Computed values

Q: What does HSE06 give for a mercury dopant on a titanium site (Hg_Ti) in tetragonal TiSrO3 (charge -1, spin 1/2, about C1 symmetry, nucleus: Ti with 6 O at 1.87 to 2.08 Å, 3.93 Å from the atom with the most spin) (remark: this charge is never the stable one; some of the distortion may be the host's own)?
A: The principal ⁴⁷Ti hyperfine value (smallest in size) is -5.49 MHz, the principal ⁴⁷Ti hyperfine value (middle in size) is -5.65 MHz, the principal ⁴⁷Ti hyperfine value (largest in size) is -10.4 MHz and the core-polarization part of the isotropic ⁴⁷Ti hyperfine coupling is 0.62 MHz.